Calculated properties

We ran PBEsol on HSE06 geometries on Ir incorporated on the Zr sublattice (Ir_Zr) in baddeleyite (ZrO2) (charge 0, spin 1/2, about C1 symmetry, nucleus: Zr with 7 O at 2.06 to 2.32 Å, 3.36 Å from the atom with the most spin) (remark: not checked against measurements) and found that its ⁹¹Zr nuclear quadrupole coupling constant (NQCC) is -24.9 MHz.